First-principles data

Compound; Symmetry; Case; Functional; Remark; Result
C16H8Br2P2O2; P21/c; -; r2SCAN+D3(BJ); doubtful: the cells may differ in a second way, such as a distortion that only some of them made, so their differences needn't come from the stated change; lowest q = 0 optical phonon frequency ν_opt (minus sign if imaginary) -42.58 cm⁻¹
Co2VHf3Ge3; Amm2; -; PBEsol; without LO-TO splitting; ω_max(Γ) 313 cm⁻¹
HfMo4SiN2; P-6m2; -; HSE12s; -; density of electronic states g(E) within roughly 0.2 eV on either side of the Fermi level 0.603 states/eV per atom
Zn6STe5; P3m1; +3% equibiaxial strain in (10-10), other strain components zero; r²SCAN; -; "energy difference ΔE with respect to the unstrained lattice 17.30 meV per atom; mean in-plane stress σ∥ (positive = tensile) 3.270 GPa"
SiCl3; R-3; (0001) plane strained biaxially by -0.8%; rev-vdW-DF2; -; atomic volume 28.0 Å^3/atom
ScAgSiSe4; I-4; -; HSE06; -; atomic volume 26.4 Å^3/atom
Mn3N; P6322; (10-10) plane strained biaxially by -0.8%; r²SCAN; doubtful: the average over energy may be far from the value at the Fermi level itself, and can even change the other way; "density of electronic states g(E) within roughly 0.2 eV on either side of the Fermi level 0.362 states/eV per atom; spin polarization around the Fermi energy 11.79 %"
SnIn2La6Ge; F222; -; r2SCAN+SOC; -; calculated band gap 0.00 eV